Simulation summary

* gas-phase dissociative electron attachment e⁻ + Ni(OH)(Me-amd) → Ni(OH)⁻ + Me-amd, Me-amd: N,N'-dimethylacetamidinato: PBE0-D3(BJ)//ωB97X-D3(BJ) (remark: not checked against measurements; a ground state's spin is unsure) thermodynamic threshold (T = 0 K) 2.56 eV
* the gas-phase dissociative electron attachment e⁻ + SiF(OMe)2 → SiF(OMe)⁻ + OCH3: r2SCAN-D4//ωB97X-D3(BJ) (remark: not checked against measurements) thermodynamic threshold (T = 0 K) 2.72 eV
* the gas-phase ion-pair formation e⁻ + V(OH)3 → V(OH)2⁺ + OH⁻ + e⁻: PBE0-D3(BJ)//ωB97X-D3(BJ) (remark: not checked against measurements) thermodynamic threshold (T = 0 K) 9.85 eV
* the gas-phase dissociative ionization e⁻ + SiH2Et2 → SiHEt2 + H⁺ + 2 e⁻: PBE0-D3(BJ)//ωB97X-D3(BJ) (remark: not checked against measurements) thermodynamic threshold (T = 0 K) 17.39 eV
* the gas-phase dissociative electron attachment e⁻ + CHFClBr → CHFBr⁻ + Cl: B2GP-PLYP-D3(BJ)//ωB97X-D3(BJ) (remark: not checked against measurements) thermodynamic threshold (T = 0 K) 2.06 eV
* GeBr + F⁻ channel of DEA to gaseous GeFBr: ωB97M-V//ωB97X-D3(BJ) (remark: not checked against measurements) thermodynamic threshold (T = 0 K) 2.04 eV
* gas-phase dissociative electron attachment e⁻ + PhCN → C7H4N⁻ (SMILES N#Cc1[c]cccc1) + H, parent molecule: benzonitrile: CCSD(T)//ωB97X-D3(BJ) (remark: not checked against measurements) thermodynamic threshold (T = 0 K) 2.92 eV
* the gas-phase ion-pair formation e⁻ + NiPr2 → CH3CHNCH(CH3)2⁺ + CH3⁻ + e⁻, parent molecule: diisopropylaminyl radical: CCSD(T)//ωB97X-D3(BJ) (remark: not checked against measurements) thermodynamic threshold (T = 0 K) 9.27 eV
* gas-phase ion-pair formation e⁻ + ReO3(OMe) → ReO2(OMe)⁺ + O⁻ + e⁻: ωB97M-V//ωB97X-D3(BJ) (remark: not checked against measurements) thermodynamic threshold (T = 0 K) 13.31 eV
* dissociative electron attachment to gas-phase AlH<sub>2</sub>(OH) yielding AlH(OH)⁻ + H: CCSD(T)//ωB97X-D3(BJ) (remark: not checked against measurements) thermodynamic threshold (T = 0 K) 2.49 eV
* the gas-phase ion-pair formation e⁻ + CoCl(tmeda) → CoCl⁻ + tmeda⁺ + e⁻, tmeda: tetramethylethylenediamine: PBE0-D3(BJ)//ωB97X-D3(BJ) (remark: not checked against measurements) thermodynamic threshold (T = 0 K) 7.47 eV
* the gas-phase ion-pair formation e⁻ + H2NCH2CH2NH2 → NH2CHCH2NH2⁺ + H⁻ + e⁻, parent molecule: ethylenediamine: CCSD(T)//ωB97X-D3(BJ) (remark: not checked against measurements) thermodynamic threshold (T = 0 K) 8.56 eV
* gas-phase ion-pair formation e⁻ + SnH3(OMe) → SnH3⁻ + OCH3⁺ (rearranged) + e⁻: r2SCAN-D4//ωB97X-D3(BJ) (remark: not checked against measurements) thermodynamic threshold (T = 0 K) 8.62 eV
* gas-phase dissociative electron attachment e⁻ + BMe2(OAc) → BMe(OAc)⁻ + CH3: PBE0-D3(BJ)//ωB97X-D3(BJ) (remark: not checked against measurements) thermodynamic threshold (T = 0 K) 2.92 eV
* the gas-phase ion-pair formation e⁻ + Ni(dmamp) → Ni⁻ + dmamp⁺ (rearranged) + e⁻, dmamp: 1-dimethylamino-2-methyl-2-propoxo: r2SCAN-D4//ωB97X-D3(BJ) (remark: not checked against measurements; the double hybrid and the other functionals disagree) thermodynamic threshold (T = 0 K) 7.59 eV
* reaction ReOF<sub>3</sub>(g) + e⁻ → ReOF<sub>2</sub>⁺(g) + F⁻(g) + e⁻: B2GP-PLYP-D3(BJ)//ωB97X-D3(BJ) (remark: not checked against measurements; a ground state's spin is unsure) thermodynamic threshold (T = 0 K) 10.40 eV